Computed values

GaN (gallium mononitride), substitutional manganese on the gallium site neighboring interstitial fluorine, charge 0, spin 3/2, about Cs symmetry, nucleus: Ga with 4 N at 1.93 to 1.96 Å, 3.19 Å from the atom with the most spin, mean of 2 alike / HSE06 (remark: the isotropic part lacks core polarization) / isotropic ⁶⁹Ga hyperfine coupling a 21.3 MHz / axial ⁶⁹Ga hyperfine coupling b (A∥ = a + 2b) 0.56 MHz